Simulation summary

Calculations on orthorhombic Ca6Pt5Au (Immm) with DFT (PBEsol) yield an E_f of -0.80 eV per atom. Calculations on a (100)-oriented tetragonal BaCo2B2 surface (I4/mmm) (slab thickness = 12.6 Å) with HSE06 hybrid DFT yield an E_vac − EF of 3.25 eV. Calculations on Zr on the Sc site (Zr_Sc) in rhombohedral Mg2ScTaO6 (R3) (1 in every 4 substituted) with r2SCAN meta-GGA yield a total magnetization of the cell of 1 μ_B and a largest single-site spin moment (m_max) of 0.119 μ_B. With HSE06 hybrid DFT, we obtain for cubic LaYAg2 (Fm-3m) a calculated electronic band gap of 0.00 eV. Calculations on V3Fe (Pm-3n) with vdW-DF3-opt1 yield a DOS within ~0.4 eV of EF of 0.870 states/eV per atom. With r2SCAN+D3(BJ), we obtain for Sc on the Ag site (Sc_Ag) in tetragonal AgInS2 (1 in every 8 substituted) a substitution energy of -1.42 eV. Calculations on a neutral P antisite on the Al site (P_Al) (next to 4 P) in trigonal Ga2Al2P3As (P3m1) (32 atoms per supercell, pure elements as reference) with DFT-LDA (remark: doubtful: it includes the strain energy of another functional's geometry) yield a formation energy E_f of 2.64 eV. With r2SCAN+SOC, we obtain for a (0001)-oriented rhombohedral Nb2W5 surface (R-3m) (slab thickness = 6.4 Å) a specific surface energy of 3.80 J/m2. With DFT (PBEsol), we obtain for orthorhombic SrO3 (Aea2) (remark: without LO-TO splitting) a highest optical phonon frequency at Γ of 916 1/cm. With DFT (PBEsol), we obtain for a neutral Cl-site vacancy (V_Cl) in cubic Fr2AgSbCl6 (Fm-3m) (30 atoms per supercell, pure elements as reference) a formation energy E_f of 2.76 eV. Calculations on a (100)-oriented tetragonal Al2BP2As surface (I-4m2) (slab thickness = 9.1 Å) with optB86b-vdW (remark: doubtful: it includes the strain energy of another functional's geometry) yield a specific surface energy of 0.95 J/m2. With vdW-DF, we obtain for orthorhombic MgCdAgCu (F222) a DOS within ~0.4 eV of EF of 0.270 states/eV per atom. Calculations on triclinic Pd8GaTe2 (P-1) with EV93 yield a DOS within ~0.4 eV of EF of 0.423 states/eV per atom. With DFT (PBEsol), we obtain for a neutral Zn-site vacancy (V_Zn) (site 1 of 3) in rhombohedral CdZn3Se4 (R3m) (supercell size: 32 atoms) (remark: doubtful: the moment doesn't fit the electron count, so bands are partly filled on this k-mesh) a total magnetization of the cell of 0.865 μ_B and a largest single-site spin moment (m_max) of 0.102 μ_B. Calculations on Cd substituting for Ag (4-fold site) in Ag6GeSO8 (I41/amd) (1 in 12) with DFT-LDA (remark: doubtful: it includes the strain energy of another functional's geometry) yield a substitution energy of -1.20 eV. Calculations on the (11-20) surface of CrAlF6 (R-3) (7.4 Å film) with DFT-LDA yield a net spin moment of 0.38 μ_B/atom. Calculations on a neutral W antisite on the Rh site (W_Rh) (next to 10 Rh and 2 W) in hexagonal WRh5 (P-62m) (36-atom supercell, Rh-rich conditions) with r2SCAN meta-GGA yield a formation energy E_f of 0.77 eV. Calculations on the (010) surface of Cs2SnZn2Te4 (C2/m) (9.0 Å film) with vdW-DF3-opt1 yield an ionisation energy of 4.13 eV. Calculations on Cd on the In site (Cd_In) (next to 1 P and 3 Sb) in rhombohedral In2Al3P3Sb2 (R3m) (1 in every 8 substituted) with r2SCAN meta-GGA yield a unit cell dimension a of 4.145 Å, a c-axis length of 52.02 Å, an average of the 4 shortest interatomic distances from the doping site of 2.669 Å and a lattice volume change on a per-atom basis of -0.685 %. Calculations on a (010)-oriented orthorhombic Ru3CuAl8 surface (Immm) (slab thickness = 8.3 Å) with HSE06 hybrid DFT (remark: doubtful: it includes the strain energy of another functional's geometry) yield a specific surface energy of 1.69 J/m2. Calculations on monoclinic K2Al2SeSTe2 (C2) with r2SCAN meta-GGA yield a Hill-averaged shear modulus GH of 11.08 GPa, a polycrystalline Young's modulus (Hill) of 29.11 GPa, an isotropic Poisson ratio (VRH) of 0.314, a polycrystalline longitudinal elastic wave velocity vl of 3.541 km s⁻¹, an aggregate shear-wave velocity VS of 1.845 km s⁻¹ and a θD^el of 194.1 K. Calculations on Ni on the Co site (Ni_Co) in cubic InCoSb (F-43m) (1 in every 8 substituted) with PET-OMat-S (machine-learned potential) yield a substitution energy of -0.47 eV. Calculations on a (11-20) thin film of BaRhCu2 (slab thickness of about 8 Å, indexed in the ordered cell, Cu atoms nearest the surface replaced with Pd) with HSE06 hybrid DFT yield an E_vac − EF of 3.43 eV. With LMBJ, we obtain for Se on the Si site (Se_Si) (site 4 of 4) in monoclinic SiO2 (C2) (25% Se doping) a calculated max. energy gap near EF of 5.662 eV and a calculated HOMO-LUMO gap of 5.662 eV. Experimentally, undoped SiO2 (quartz, P3121) has a band gap of 9.0 eV (approximate). With r2SCAN meta-GGA, we obtain for hexagonal LaPt4Zn6 (P-6m2) a unit cell dimension a of 7.299 Å and a c-axis length of 4.038 Å. With DFT (PBEsol), we obtain for a (010)-oriented monoclinic CdZn3S4 surface (Cm) (slab thickness = 3.9 Å) an ionisation energy of 6.27 eV. With DFT (PBEsol), we obtain for a neutral K-site vacancy (V_K) in orthorhombic RbKPdBr4 (Pmmm) (supercell size: 28 atoms) a calculated max. energy gap near EF of 1.257 eV and a calculated HOMO-LUMO gap of 0.000 eV. Calculations on tetragonal NbSi7C8 (P-4m2) with optB88-vdW yield a DOS within ~0.4 eV of EF of 0.273 states/eV per atom. Calculations on In substituting for Zn in ZnAl2Te4 (P-42m) (1 in 4) with MS1 yield a total magnetization of the cell of 0.925 μ_B and a largest single-site spin moment (m_max) of 0.209 μ_B. With r2SCAN+rVV10, we obtain for rhombohedral CaMg3O8 (R-3) (remark: doubtful: it includes the strain energy of another functional's geometry) an E_f of -2.03 eV per atom. With vdW-DF2, we obtain for NbMo2Se6 (Cm) a DOS within ~0.4 eV of EF of 0.435 states/eV per atom. With DFT (PBEsol), we obtain for orthorhombic VNi (Pmma) a net spin moment of 0.00 μ_B/atom.